Simulation summary

N at the Σ13 (510)[001] symmetric tilt grain boundary in bcc Mo, interstitial, 1.32 solute atoms per nm² / PBEsol + Landauer transport (remark: the same calculation in r2SCAN missed its lab check on pure metals' clean boundaries; may not be converged) / solute-induced increase in specific grain boundary resistance: 0.062 fΩ m² / RA: 0.623 fΩ m² / mean electron reflection probability: 44.2 % / G/A (Landauer): 0.7096 ×10¹⁵ S/m²
interstitial C at the hcp Ru (12 -10 -2 3)/(-4 -6 10 13) asymmetric 53° boundary, site no. 117 of 123 in order of increasing energy from a machine-learning potential, 0.77 solutes per nm² / LAK + Landauer transport (remark: the same calculation in r2SCAN missed its lab check on pure metals' clean boundaries) / solute-induced increase in specific grain boundary resistance: 0.016 fΩ m² / RA: 0.811 fΩ m² / mean backscattering probability for electrons from the (12 -10 -2 3) grain: 52.7 % / mean backscattering probability for electrons from the (-4 -6 10 13) grain: 59.8 % / G/A (Landauer): 0.6942 ×10¹⁵ S/m²